Formula; Symmetry; Functional; Result
Ca₂Hf₇O₁₆; R3̄; r2SCAN meta-GGA; "percent expansion of the a axis for 1% volume expansion 0.33; linear strain along c (%) per 1% increase in volume 0.34"
AgCuHgGeS₄; I4̄; r2SCAN meta-GGA; "percent expansion of the a axis for 1% volume expansion 0.29; linear strain along c (%) per 1% increase in volume 0.42"
Ag2ZnIn2S5; Cm; r2SCAN meta-GGA; "percent expansion of the a axis for 1% volume expansion 0.28; per cent change in b-axis length for a unit-cell volume change of 1 per cent 0.36; linear strain along c (%) per 1% increase in volume 0.35"
Rb₃TiF₇; P4/mbm; r2SCAN meta-GGA; "percent expansion of the a axis for 1% volume expansion 0.40; linear strain along c (%) per 1% increase in volume 0.20"
TiCu₂P; I4₁/amd; r2SCAN meta-GGA; "percent expansion of the a axis for 1% volume expansion 0.33; linear strain along c (%) per 1% increase in volume 0.34"
BaAg₂As₂; I4/mmm; r2SCAN meta-GGA; "percent expansion of the a axis for 1% volume expansion 0.35; linear strain along c (%) per 1% increase in volume 0.30"
NH₄FePO₄·H₂O; Pc; r2SCAN+U+rVV10; "percent expansion of the a axis for 1% volume expansion 0.34; per cent change in b-axis length for a unit-cell volume change of 1 per cent 0.53; linear strain along c (%) per 1% increase in volume 0.13"
V₂Cr₂C₃; C2/m; r2SCAN meta-GGA; "percent expansion of the a axis for 1% volume expansion 0.35; per cent change in b-axis length for a unit-cell volume change of 1 per cent 0.32; linear strain along c (%) per 1% increase in volume 0.36"
Mn₅SiB₂; I4/mcm; r2SCAN meta-GGA; "percent expansion of the a axis for 1% volume expansion 0.27; linear strain along c (%) per 1% increase in volume 0.46"
Er₄YAl₁₅; R3̄m; r2SCAN meta-GGA; "percent expansion of the a axis for 1% volume expansion 0.37; linear strain along c (%) per 1% increase in volume 0.27"
SrMg₂O₃; Immm; r2SCAN meta-GGA; "percent expansion of the a axis for 1% volume expansion 0.43; per cent change in b-axis length for a unit-cell volume change of 1 per cent 0.27; linear strain along c (%) per 1% increase in volume 0.31"
h-tungsten trioxide; P6/mmm; r2SCAN meta-GGA; "percent expansion of the a axis for 1% volume expansion 0.36; linear strain along c (%) per 1% increase in volume 0.28"